DFT results

Zn5S3SeTe in R3m was studied in DFT-PBE, where its minimum optical phonon frequency ω<sub>min</sub> at the Γ point (imaginary modes negative) equals 33.87 1/cm. cubic CoAl<sub>3</sub> in No. 221 was studied in SevenNet-l3i5 (machine-learned potential), where its minimum optical phonon frequency ω<sub>min</sub> at the Γ point (imaginary modes negative) equals 142.7 1/cm. Within SevenNet-0 (machine-learned potential), tetragonal Ba<sub>2</sub>MnReSb<sub>4</sub> in No. 119 is found to have a minimum optical phonon frequency ω<sub>min</sub> at the Γ point (imaginary modes negative) of -37.47 1/cm. A two-dimensional (2D) nanosheet of SnS<sub>2</sub> was studied in DFT (LDA), where its minimum optical phonon frequency ω<sub>min</sub> at the Γ point (imaginary modes negative) equals 197.3 1/cm. Within MACE-MPA-0 (machine-learned potential), monoclinic PbSi<sub>3</sub>C<sub>2</sub>Ge<sub>2</sub> in No. 8 is found to have a minimum optical phonon frequency ω<sub>min</sub> at the Γ point (imaginary modes negative) of 41.04 1/cm. cubic BP (+3% axial strain in the [111] direction) was studied in DFT (r2SCAN), where its minimum optical phonon frequency ω<sub>min</sub> at the Γ point (imaginary modes negative) equals 770.7 1/cm. HfZr3O8 in Pmm2 (+3% biaxial strain in the (010) plane, other dimensions held) was studied in PET-OMat-S (machine-learned potential), where its minimum optical phonon frequency ω<sub>min</sub> at the Γ point (imaginary modes negative) equals -62.78 1/cm. rhombohedral AgVS<sub>3</sub> in No. 161 was studied in DFT-PBEsol, where its minimum optical phonon frequency ω<sub>min</sub> at the Γ point (imaginary modes negative) equals 72.88 1/cm. trigonal InGaNAs in No. 156 was studied in DFT-PBE, where its minimum optical phonon frequency ω<sub>min</sub> at the Γ point (imaginary modes negative) equals 67.29 1/cm. rhombohedral ZnGeN<sub>2</sub> in No. 160 was studied in DFT-PBE, where its minimum optical phonon frequency ω<sub>min</sub> at the Γ point (imaginary modes negative) equals 119.6 1/cm. Within MACE-MPA-0 (machine-learned potential), rhombohedral CaZnAsBr in No. 160 (remark: doubtful: it relaxed to a cell whose proportions differ from the given one's by over 8%) is found to have a minimum optical phonon frequency ω<sub>min</sub> at the Γ point (imaginary modes negative) of -93.71 1/cm. trigonal MgLu<sub>2</sub>C<sub>2</sub> in No. 164 was studied in PET-OMAD-S (machine-learned potential), where its minimum optical phonon frequency ω<sub>min</sub> at the Γ point (imaginary modes negative) equals 135.8 1/cm.